- 3C-CSi, gap: HSE06, wavelength: 193, period: 100, width: 30, height: 300: Meep, on r²SCAN with the gap of HSE06 wire-grid polarization extinction ratio (PER) at 193 nm 23.2 dB, TM transmittance of the wire grid at 193 nm 0.00 %